Co_2 cluster on bare TaN(100) with a distorted cubic structure of the substrate, lowest form found, unreacted with the surface
functional: PBEsol
remark: the same calculation in r2SCAN+rVV10 missed its lab check; the intact adatom is only metastable; a soft, vacancy-free slab, unlike the real crystal
cluster binding energy per atom vs. separated adatoms on the surface (positive = bound): 0.41 eV
detachment energy of one atom to an isolated adatom: 0.82 eV

a-InGaZnO (In:Ga:Zn = 5:1:6), Zn atom (bonded to 4 O; 2.72 Å from the defect) at interstitial H (charge -1; as H on metal; nearest metals Zn at 1.6 Å, In at 2.6 Å, Zn at 2.7 Å, Ga at 3.1 Å and Zn at 3.1 Å)
functional: r2SCAN
remark: not checked against measurements; a learned potential made the glass; usually not the lowest form at this charge; includes a lasting rearrangement of the glass; without the cell's charged background, about 0.2 eV higher per unit of positive charge; with the core hole its sign may differ
initial-state zinc 1s core-electron binding energy minus its mean value in the film without defects: -0.03 eV
initial-state Zn 1s core-level shift (CLS) from the same atom's binding energy in the pristine structure: 0.03 eV